crystal  symmetry  method  remark  result
LiBiMnBr6  P-31c  r2SCAN+U+rVV10  -  ab-plane effective electron mass 0.74 mₑ; c-axis electron effective mass 15 mₑ
Pd12Sn3Ge  P4/mmm  DFT-r2SCAN  -  Bader volume averaged over Pd sites 15.9 Å3; Bader volume averaged over Sn sites 15.4 Å3; Bader volume averaged over Ge sites 13.8 Å3
LiAc2HS3  Immm  r2SCAN with spin–orbit coupling  -  valence-band spin splitting 0.00 meV; valence-band spin-splitting strength αv 0.00 eV Å; conduction band spin-splitting energy 0.00 meV; spin-splitting coefficient α for conduction electrons 0.00 eV Å
MoFe2Pt9  P4/mmm  DFT-r2SCAN  -  shortest Fe–Pt distance 2.71 Å; shortest Mo–Pt distance 2.76 Å; nearest-neighbour spacing d(Pt–Pt) 2.76 Å
CaGa2I8  C2/m  r2SCAN+rVV10 shifted to the HSE06 gap  -  energy at which direct absorption first reaches 1 per micrometre 3.33 eV; calculated absorption threshold measured from the band-gap energy 0.15 eV; energy at which direct absorption first reaches 10 per micrometre 3.79 eV; direct-transition absorption coefficient α(589 nm) 0.00 per μm; theoretical maximum power conversion efficiency of a 0.5 μm thick solar cell from direct absorption 2.0 %
AcWO4  C2/c  r2SCAN+U shifted to the HSE06 gap  -  RI at 589 nm (vibration direction 57° from a) 2.20; refractive index nb at 589 nm 2.21; refractive index at 19° from [001] at a wavelength of 589 nm 2.26
AuAsOS  P21  DFT-r2SCAN  -  formation energy from the elements -0.5 eV atom⁻¹
La2AgAu3Ge4  P-4m2  DFT-r2SCAN  -  shortest Au–Ge distance 2.51 Å; shortest Ag–Ge distance 2.65 Å; shortest La–Ge distance 3.40 Å
PuClF2  Cmcm  DFT-r2SCAN  -  electron effective mass along the b axis 9.2 mₑ; electron m* (∥ a) 14 mₑ
Fr2Mg3F8  C2/m  r2SCAN shifted to the HSE06 gap  -  energy at which direct absorption first reaches 1 per micrometre 7.53 eV; calculated absorption threshold measured from the band-gap energy 0.21 eV; energy at which direct absorption first reaches 10 per micrometre 9.27 eV; direct-transition absorption coefficient α(589 nm) 0.00 per μm; theoretical maximum power conversion efficiency of a 0.5 μm thick solar cell from direct absorption 0.0 %
BiTiTaO6  P-31c  DFT-r2SCAN  -  elastic modulus c11 305 GPa; elastic modulus c12 138 GPa; elastic modulus c13 101 GPa; elastic modulus c33 175 GPa; elastic modulus c44 74.5 GPa; elastic modulus c15 24.5 GPa
C14H20N2NiO8S2  P-1  r2SCAN+rVV10 shifted to the HSE06 gap  -  long-wavelength index of refraction 1.77; high-frequency dielectric constant 3.15; refractive index at a wavelength of 589 nm 1.82; zero-frequency electronic birefringence Δn(0) 0.385; optical birefringence at 589 nm 0.440; Abbe number 24
Ca3P6O6N8  P-3  DFT-r2SCAN  -  K0 96 GPa
K2CdNiF6  Fm-3m  r2SCAN+U  -  shortest Ni–F distance 2.00 Å; shortest Cd–F distance 2.19 Å; shortest K–F distance 2.97 Å
BaAuScSe2S  Cmcm  DFT-r2SCAN  -  absolute value of the nuclear quadrupole coupling constant of scandium 8.83 MHz; highest Sc NQR frequency 1.89 MHz; EFG Vzz (Se) 15.2 ×10²¹ V/m²; selenium electric field gradient (EFG) asymmetry parameter 0.26; EFG Vzz (S) -3.82 ×10²¹ V/m²; sulfur electric field gradient (EFG) asymmetry parameter 0.74
Zr6NbIr5  Cmmm  DFT-r2SCAN  -  Fermi-level DOS projected onto Zr 4d orbitals (per eV per Zr atom) 0.39; Fermi-level DOS projected onto Nb 4d orbitals (per eV per Nb atom) 0.44; Fermi-level DOS projected onto Ir 5d orbitals (per eV per Ir atom) 0.47
CaAgCu2F8  I-4  r2SCAN+U  -  calculated energy gap 0.8 eV
Cs3MnCl6  I4/mmm  r2SCAN+U+rVV10  -  DOS effective mass md* of the conduction band 2.9 mₑ; Nc at 300 K 1.3e+20 cm^-3; spacing of the two lowest conduction bands in the spin channel of the CBM 2.15 eV; hole eff. mass 2.0 mₑ; valence-band density-of-states effective mass 6.1 mₑ; VB effective density of states at 300 K 3.8e+20 cm^-3
Ba2CaS2I2  I4/mmm  DFT-HSE06  -  calculated energy gap 3.8 eV
Fe7Al  Fm-3m  DFT-r2SCAN  elastically unstable  density ρ 7.12 g cm⁻³
C2H12Fe2N2O10P2  P21/c  r2SCAN+U+rVV10  -  elastic modulus c46 11.0 GPa
KCuRhF6  Imma  DFT-r2SCAN  -  shortest Cu–F distance 1.85 Å; shortest Rh–F distance 1.98 Å; shortest K–F distance 2.80 Å
Li6SnI8  Fm-3m  r2SCAN+rVV10 shifted to the HSE06 gap  -  energy at which direct absorption first reaches 10 per micrometre 3.51 eV; direct-transition absorption coefficient α(589 nm) 0.00 per μm; theoretical maximum power conversion efficiency of a 0.5 μm thick solar cell from direct absorption 1.4 %
Mg3PdAg2  P4/mmm  DFT-r2SCAN  -  absorption cross section per unit volume of a small sphere in water from 400 to 700 nm 21 μm²/μm³; absorption cross section per unit volume of a small sphere in water from 700 to 1350 nm 1.4 μm²/μm³
LiBr·2H2O  P21/c  r2SCAN+rVV10  -  calculated minimum direct band gap 4.97 eV
Ni2AuGa  P4/mmm  DFT-r2SCAN  -  shear modulus of elasticity 73.6 GPa; elastic modulus 195 GPa; lateral contraction ratio ν 0.32; density ρ 12.3 g cm⁻³; bulk modulus (K) 185 GPa; universal anisotropy 0.73
Mg14ZnSb  P-6m2  DFT-r2SCAN  -  Bader volume averaged over Mg sites 12.7 Å3; Bader volume averaged over Zn sites 44.1 Å3; Bader volume averaged over Sb sites 50.9 Å3
SrY4S5  C2/m  DFT-r2SCAN  -  EFG Vzz (Sr) 1.29 ×10²¹ V/m²; strontium electric field gradient (EFG) asymmetry parameter 0.23; absolute value of the nuclear quadrupole coupling constant of strontium 9.55 MHz; highest Sr NQR frequency 1.58 MHz
TaNbRhCu  Pmmm  DFT-r2SCAN  -  EFG Vzz (Ta) 3.59 ×10²¹ V/m²; tantalum electric field gradient (EFG) asymmetry parameter 0.09; absolute value of the nuclear quadrupole coupling constant of tantalum 275 MHz; highest Ta NQR frequency 59.0 MHz; EFG Vzz (Nb) 0.79 ×10²¹ V/m²; niobium electric field gradient (EFG) asymmetry parameter 0.19
BiMgS2Br  C2/m  DFT-r2SCAN  -  formation energy from the elements -1.1 eV atom⁻¹
Pd5Cu2Al  Pbam  DFT-r2SCAN  -  average interband ε₂ between 800 and 2500 nm 49
Mg8ZnAl2  Immm  DFT-r2SCAN  -  spectral width of the hyperbolic regime 0.00 eV; average interband ε₂ between 800 and 2500 nm 57